crystal & system & functional & remark & result \\
\hline
rutile-type TiO$_2$ with 2 Sc and 1 W substituted on the Ti sublattice per 8-formula-unit cell & lowest-energy ordering found, stress-free Imm2 structure, ideal rutile setting with a ≤ b, clamped single-domain response at 0 K & DFT-LDA & the same calculation in r2SCAN+rVV10 missed its lab check; the cell is polar, so this may be a frozen ferroelectric's response; undoped rutile TiO2 comes out much too soft & large-signal permittivity along c over ±1 MV/cm 101; polarization change ΔP along c under an applied field of 1 MV/cm 8.86 μC/cm2; dielectric energy density at an applied field of 1 MV/cm in the c direction 4.37 J/cm³ \\
NO neutral loss (Co(CO)(NO)(N$_2$)⁻ → Co(CO)(N$_2$)⁻, gas phase) & - & ωB97M-V//ωB97X-D3(BJ) & not checked against measurements; the double hybrid and the other functionals disagree; spin-contaminated & dissociation energy (T = 0 K) 2.18 eV \\
gas-phase reaction Si(SiH3)F3 → Si(SiH3)F2 + F & - & a collision-limit estimate on r2SCAN-D4//PBE0-D3(BJ) & not checked against measurements & upper-bound log10 k(p→∞) at 200 °C, with k in s⁻¹ -53.4; upper-bound log10 k(p→∞) at 300 °C, with k in s⁻¹ -40.9; upper-bound log10 k(p→∞) at 400 °C, with k in s⁻¹ -32.2 \\
H_i near the SiO$_2$/Si-strained Si$_{0.75}$Ge$_{0.25}$(110) interface & depth 0.6 Å in Si$_{0.75}$Ge$_{0.25}$ (interface 2), 2-fold Si coordination for q = +1, 1-fold for q = -1 & hybrid DFT (HSE06) & one site in one model; this method missed its lab check & Hubbard U of the defect level, U_eff, with q = 0 as the middle charge state -0.30 eV \\
CHC(CF)O/Cu(111) adsorption system & - & r2SCAN+rVV10//rev-vdW-DF2 & the same calculation in rev-vdW-DF2 missed its lab check & ΔE$_{form}$ (ref. CH$_4$(g), H$_2$O(g), HF(g), H$_2$(g)) 7.05 eV \\
AlH(CH3)2 adsorbed on Al-terminated Al3Ta(110) & - & detailed balance with unit sticking on r2SCAN+rVV10//rev-vdW-DF2 & the same calculation in rev-vdW-DF2 missed its lab check on binding energies & lg(k$_{des}$/s⁻¹) at T = 200 °C -1.7; lg(k$_{des}$/s⁻¹) at T = 300 °C 1.8; lg(k$_{des}$/s⁻¹) at T = 400 °C 4.2 \\
bare (110)-oriented molybdenum surface & surface Mo atom (bonded to 10 Mo, and to Br and Hf of the adsorbate; level with the adsorbate-free surface's top heavy atom; one of 4 alike) beside intact adsorbed HfBr4, adsorbed at an areal density of 0.89/nm² & PBEsol ΔSCF on r2SCAN+rVV10 geometries & its lab check passed, but had no case like this; partly dissociated, with a bond stretched by over 18% & E$_B$(Mo 3d5/2) (E$_F$ = 0, calibrated to one experimental line) 227.64 eV; XPS chemical shift of Mo 3d5/2 from the substrate component -0.25 eV \\
Ru (0001), bare & tetrakis(tert-butoxo)hafnium adsorbed on a full inhibitor layer of bis(dimethylamino)dimethylsilane (bound by SiMe2(NMe2)2 → SiC6H17N2* + ½ H2; 1.9 per nm²), less one molecule per cell,, simulation cell cross-section 1.57 nm² & transition-state theory on r2SCAN+rVV10 & not checked against measurements; with estimated vibrations & Arrhenius activation energy for molecular desorption (250 °C) 1.32 eV; lg(A/s⁻¹) for desorption of the undissociated molecule, T = 250 °C 20.8; lg(k$_{des}$/s⁻¹), molecular desorption, T = 150 °C 5.1; lg(k$_{des}$/s⁻¹), molecular desorption, T = 250 °C 8.1; lg(k$_{des}$/s⁻¹), molecular desorption, T = 350 °C 10.1 \\